Calculated properties

## non-crystalline GeSe, reaction Ge-Ge + CH3OH → Ge-OCH3 + H-Ge of one molecule with one Ge-Ge bond, chosen typical bond 2.6 Å, attacked Ge 3×Se + 1×Ge, leaving Ge 2×Se + 1×Ge at 94°, 103° to the bond
r2SCAN on r2SCAN+rVV10 geometries results
remark: not checked against measurements; a learned potential made the glass
energy of the molecule beside the bond before it reacts (relative to the free gas and the empty glass): 0.55 eV

## amorphous silicon oxyfluoride (SiOF) whose F atomic fraction is 7% (represented by Si₃₆F₈O₆₈), reaction Si-F + H2S → Si-SH + HF of one molecule with one Si-F bond, at one 1.58 Å bond picked for a low transition state and for a low product, with the attacked Si bonded to 1 F and 3 O, and the leaving F to 1 Si
r2SCAN+rVV10 results
remark: not checked against measurements; the glass is a bond-switching model
energy of the molecule beside the bond before it reacts (relative to the free gas and the empty glass): -0.39 eV

## ordinary-density a-SiO₂ constructed with a bond-switching algorithm, reaction Si-O + H2 → Si-H + H-O of one molecule with one Si-O bond, one representative site, d(Si–O) = 1.6 Å, ∠Si–O–Si = 147°, attacked Si bound to 4 O, leaving O to 2 Si
PBE0-D3(BJ) on r2SCAN+rVV10 geometries results
remark: not checked against measurements; the glass is a bond-switching model
energy of the molecule beside the bond before it reacts (relative to the free gas and the empty glass): -0.14 eV

## amorphous GeS2, reaction S-S + NH3 → S-NH2 + H-S of one molecule with one S-S bond, at one 2.06 Å bond picked as typical, with the attacked S bonded to 1 S and 1 Ge, and the leaving S to 1 S and 1 Ge at an angle of 94° to the bond
PBE0-D3(BJ) on r2SCAN+rVV10 geometries results
remark: not checked against measurements; a learned potential made the glass; other bonds change too; includes a lasting rearrangement of the glass
energy of the molecule beside the bond before it reacts (relative to the free gas and the empty glass): -0.23 eV